Calculated properties

## B2 Fe1 O6 Tl1 (space group R-3)
hybrid DFT (HSE06) results
E_f: -1.85 eV per atom

## dimagnesium tricarbide (space group Pnnm)
DFT (r2SCAN) results
remark: no self-trapped carrier was found
STH binding energy: 0.00 eV